Calculated properties

[CCSD(T)//ωB97X-D3(BJ)] gas-phase dissociative electron attachment e⁻ + SiMe(OMe)3 → SiMe(OMe)2⁻ + OCH3 (remark: not checked against measurements): E_th (thermochemical, 0 K) = 4.17 eV
[B2GP-PLYP-D3(BJ)//ωB97X-D3(BJ)] gas-phase ion-pair formation e⁻ + Hf(OMe)4(OH2) → Hf(OMe)3(OH2)⁺ + OCH3⁻ + e⁻ (remark: not checked against measurements): E_th (thermochemical, 0 K) = 8.05 eV
[PBE0-D3(BJ)//ωB97X-D3(BJ)] gas-phase dissociative ionization e⁻ + AlH3(py) → AlH3 + pyridine⁺ + 2 e⁻, py: pyridine (remark: not checked against measurements): E_th (thermochemical, 0 K) = 10.23 eV
[r²SCAN-D4//ωB97X-D3(BJ)] the gas-phase ion-pair formation e⁻ + RuCpMe → RuCp⁺ + CH3⁻ + e⁻ (remark: not checked against measurements): E_th (thermochemical, 0 K) = 8.77 eV
[PBE0-D3(BJ)//ωB97X-D3(BJ)] dissociative electron capture by gaseous CF3CF=CHF to yield CF3CFCH and F⁻, parent molecule: (Z)-1,2,3,3,3-pentafluoropropene (remark: not checked against measurements): E_th (thermochemical, 0 K) = 1.94 eV
[r²SCAN-D4//ωB97X-D3(BJ)] gas-phase ion-pair formation e⁻ + YCl2(NEtMe) → YCl(NEtMe)⁺ (rearranged) + Cl⁻ + e⁻ (remark: not checked against measurements): E_th (thermochemical, 0 K) = 7.31 eV
[r²SCAN-D4//ωB97X-D3(BJ)] electron-induced loss of a singly charged hydrogen cation from gas-phase CHFBr leaving neutral CFBr and 2 free electrons (remark: not checked against measurements): E_th (thermochemical, 0 K) = 17.00 eV
[r²SCAN-D4//ωB97X-D3(BJ)] gas-phase dissociative ionization e⁻ + Al(allyl)Me2 → AlMe2 + allyl⁺ + 2 e⁻ (remark: not checked against measurements): E_th (thermochemical, 0 K) = 10.98 eV
[r²SCAN-D4//ωB97X-D3(BJ)] dissociative electron capture by gaseous SeO2F2 to give SeOF2⁻ and atomic oxygen (remark: not checked against measurements): E_th (thermochemical, 0 K) = 0.22 eV
[ωB97M-V//ωB97X-D3(BJ)] electron-induced loss of a singly charged oxygen cation from gas-phase PdO(OH) leaving neutral Pd(OH) and 2 free electrons (remark: not checked against measurements): E_th (thermochemical, 0 K) = 16.28 eV
[B2GP-PLYP-D3(BJ)//ωB97X-D3(BJ)] process e⁻ + Mo(SiH3)F5 → MoF5⁻ + SiH3 (DEA, gas phase) (remark: not checked against measurements): E_th (thermochemical, 0 K) = -2.24 eV
[ωB97M-V//ωB97X-D3(BJ)] gas-phase ion-pair formation e⁻ + AlMe2(OCH2CF3) → AlMe2⁺ + OCH2CF3⁻ + e⁻ (remark: not checked against measurements): E_th (thermochemical, 0 K) = 8.80 eV